rev-vdW-DF2 gives CH₂ on the Si-terminated (111) surface of CoSi₂ precovered with 2.7 Co/nm² (periodic surface cell of 1.12 square nanometres) (remark: this method missed its lab check on clean surfaces) a formation energy (against CH4(g) and H2(g)) of 0.84 eV and a change in adsorption energy from the clean surface (positive if weaker) of 0.05 eV. DFT-HSE06 gives interstitial O near the interface of Al2O3 on Al0.25Ga0.75N(0001) (5.9 Å into the Al0.25Ga0.75N from interface 1, the Ga face, (0001), of Al0.25Ga0.75N against Al2O3, bonded to 1 Al + 3 Ga at charge +2, bonded to 1 Al + 2 Ga at charge -2, Fermi level at the VBM of Al0.25Ga0.75N, against O2 molecules) (remark: one site in one model; includes a wider rearrangement of the stack; the defect moves or rebonds away from this site; not checked against measurements) a formation energy (charge +2) of -1.80 eV and a formation energy (charge +1) of -0.20 eV. DFT-r2SCAN predicts that low-density amorphous InGaZnO₄ (mass density 5.53 g/cm³) containing an O_i defect (at a site where it rests at charge 0 as a peroxide ion, with O bonded to Zn at 1.98 Å, In at 2.17 Å, and O bonded to Ga at 1.99 Å, Zn at 2.05 Å, In at 2.57 Å, Fermi level at the conduction band minimum, against ½O2) (remark: a learned potential made the glass; not checked against measurements, and a related check on crystals missed; one site in one model) has a formation energy (charge -2) of -0.73 eV. DFT-HSE06 predicts that a Ga vacancy near the interface of Si3N4 on the polar faces of Al0.25Ga0.75N (3.9 Å into the Al0.25Ga0.75N from interface 2, the N face, (000-1), of Al0.25Ga0.75N against Si3N4, at a site bonded to 4 N, Fermi level at the VBM of Al0.25Ga0.75N, against α-Ga) (remark: one site in one model; the defect moves or rebonds away from this site; not converged with the cell's size; a hybrid's energy for a metal is a doubtful reference; not checked against measurements) has a formation energy (charge -3) of 13.77 eV. optB88-vdW//rev-vdW-DF2 predicts that SiF adsorbed on Ir(100) (remark: the same calculation in rev-vdW-DF2 missed its lab check) has a formation energy (against HF(g), SiH4(g) and H2(g)) of -4.06 eV. rev-vdW-DF2 predicts that Ni(cyclo[CCHCHCHCH]) adsorbed on Al-terminated NiAl(100) (remark: this method missed its lab check) has a formation energy (against Ni(s), CH4(g) and H2(g)) of 4.14 eV. r²SCAN+rVV10//rev-vdW-DF2 predicts that H adsorbed as a single atom on Ru(0001) carrying 3.1 CH3C(NCH3)2 fragments/nm² (1.59 nm² cell, Me-amd: N,N'-dimethylacetamidinate) (remark: the same calculation in rev-vdW-DF2 missed its lab check on clean surfaces) has a formation energy (against H2(g)) of -0.70 eV. optB88-vdW//rev-vdW-DF2 gives NH2 adsorbed on Rh(211) precovered with 9.4 NH per nm² (1.07 nm² cell) (remark: the same calculation in rev-vdW-DF2 missed its lab check on clean surfaces) a formation energy (against NH3(g) and H2(g)) of -0.12 eV and a change in adsorption energy from the clean surface (positive if weaker) of 0.88 eV. DFT-HSE06 gives H_i near SiO₂/4H-SiC on the polar (0001) and (0001̄) faces (model 3) (2.4 Å into the amorphous SiO2 from interface 2, the C face, (000-1), of 4H-SiC against SiO2, bonded to 1 O at charge +1, bonded to 1 O at charge -1, Fermi level at the VBM of 4H-SiC, against H2 molecules) (remark: one site in one model; includes a wider rearrangement of the stack; its rebonding leaves an atom further out short of a bond; involves a charge that breaks a bond of the interface's own; the H stays a proton, with its electrons on the stack's own atoms; not checked against measurements) a formation energy (charge 0) of 0.12 eV and a formation energy (charge -1) of 2.06 eV. HISS gives oxygen vacancy in amorphous mixed In–Sb oxide, metal ratio In:Sb = 5:1 (site average, EF at the conduction-band edge, referenced to ½O₂) (remark: a learned potential made the glass; not checked against measurements; some of its traps are shallow in r2SCAN, and may ionise in a larger cell; at some sites another trap is over 1 eV lower) a formation energy (charge 0) of 3.51 eV. DD-PBE0 gives a-In-Ga-Zn-O (In:Ga:Zn = 1:4:1) containing an F_i defect (site where it relaxes to a fluoride ion in the -1 charge state, F coordinated to two Ga (1.94, 2.19 Å) and one In (2.22 Å), Fermi level at the CBM, referenced to ½F₂) (remark: a learned potential made the glass; not checked against measurements; one site in one model; includes a lasting rearrangement of the glass) a formation energy (charge -1) of -3.67 eV. DFT-r2SCAN gives H interstitial close to the Si(001)/HfSiO₄ interface (0.2 Å into the amorphous HfSiO4 from interface 1, the upper (001) face of Si against HfSiO4, bonded to 1 Si at charge +1, bonded to 1 Si at charge -1, Fermi level at the VBM of Si, against H2 molecules) (remark: one site in one model; its rebonding leaves an atom further out short of a bond; not checked against measurements) a formation energy (charge 0) of 1.00 eV.